First-principles data

At the HISS level, C on Si's site with added F near the interface of SiO2 on the polar faces of 4H-SiC (3.2 Å into the 4H-SiC from interface 1, the Si face, (0001), of 4H-SiC against SiO2) (remark: one site in one model; its depth differs with its charge; the same calculation in HSE06 missed its lab check) shows a thermodynamic transition level ε(+1/0) relative to the 4H-SiC valence band maximum of 2.00 eV and a thermodynamic transition level ε(0/-1) relative to the 4H-SiC valence band maximum of 3.16 eV.